DFT results

PbSnSTe in #160 by DFT (PBE) => lattice constant a 4.388 Å, c lattice constant 21.63 Å, ρ_calc 6.707 g/cm³, mean nearest-neighbor separation 3.018 Å, closest atom–atom distance 2.953 Å
As2S3 in #12, Se_{As} (6-fold site), 1 out of 12 by r2SCAN+D3(BJ) => lattice constant a 13.31 Å, lattice parameter b 3.618 Å, c lattice constant 9.186 Å, mean dopant–neighbour distance over the 6 closest atoms 2.572 Å, atomic volume change ΔΩ/Ω_0 1.458 %
Ag2ZnSnO4 in #164, Mg_{Ag}, 25% Mg substitution by DFT (PBEsol) => lattice constant a 3.237 Å, c lattice constant 12.38 Å, mean dopant–neighbour distance over the 2 closest atoms 1.963 Å, atomic volume change ΔΩ/Ω_0 1.028 %
In2CTe in #160 by DFT (PBE) => lattice constant a 4.013 Å, c lattice constant 22.11 Å
SnGeSSe3 in #156, Ta_{Sn}, (0001)-oriented, in-plane biaxial strain of -1.6%, 1 of 4 sites doped by PBE+D3(BJ) => lattice constant a 3.623 Å, c lattice constant 11.95 Å, mean dopant–neighbour distance over the 6 closest atoms 2.534 Å, atomic volume change ΔΩ/Ω_0 -0.475 %
B3P2As in Imm2 by DFT (r2SCAN) => lattice constant a 3.263 Å, lattice parameter b 9.789 Å, c lattice constant 4.617 Å
YBi2O4Cl in P4/mmm, Cd substituting for Bi, 12.5% Cd by DFT (r2SCAN) => lattice constant a 3.874 Å, c lattice constant 8.879 Å, mean dopant–neighbour distance over the 4 closest atoms 2.279 Å, atomic volume change ΔΩ/Ω_0 -0.536 %
wurtzite MgS in #186 by DFT (r2SCAN) => lattice constant a 4.022 Å, c lattice constant 6.446 Å
TlBiCl4 in #65 by DFT (PBEsol) => lattice constant a 9.807 Å, lattice parameter b 10.07 Å, c lattice constant 4.149 Å, ρ_calc 4.500 g/cm³, mean nearest-neighbor separation 2.758 Å, closest atom–atom distance 2.654 Å
TaNb2CN2 in P-6m2, Mo substituting for Nb, 1 in 8 by DFT (PBEsol) => lattice constant a 2.952 Å, c lattice constant 8.555 Å, mean dopant–neighbour distance over the 6 closest atoms 2.213 Å, atomic volume change ΔΩ/Ω_0 -0.775 %
rock-salt PbTe in Fm-3m by DFT (PBEsol) => lattice constant a 6.435 Å [measured: a = 6.46 Å (single crystal, 300 K)]
Al2PAs in P3m1 by DFT (PBEsol) => lattice constant a 3.945 Å, c lattice constant 19.33 Å
hexagonal CdTe by DFT (PBE) => lattice constant a 4.675 Å, c lattice constant 7.666 Å, ρ_calc 5.493 g/cm³, mean nearest-neighbor separation 2.866 Å, closest atom–atom distance 2.866 Å [measured: a = 4.57, c = 7.47 Å (hexagonal), density 5.9 g/cm³ (wurtzite, 300 K)]
GeSi2N4 in #160, C_{N} (site 4 of 4), 1 out of 16 by DFT (PBE) => lattice constant a 5.623 Å, c lattice constant 13.97 Å, mean dopant–neighbour distance over the 4 closest atoms 1.945 Å, atomic volume change ΔΩ/Ω_0 1.041 %
ZnGeN2 in #160 by DFT (PBEsol) => lattice constant a 3.186 Å, c lattice constant 15.76 Å, ρ_calc 5.968 g/cm³, mean nearest-neighbor separation 1.880 Å, closest atom–atom distance 1.796 Å
Ga3AsP2 in Cc by DFT (r2SCAN) => lattice constant a 6.761 Å, lattice parameter b 11.71 Å, c lattice constant 6.760 Å, ρ_calc 4.553 g/cm³, mean nearest-neighbor separation 2.373 Å, cell angle beta (conventional cell) 109.5 deg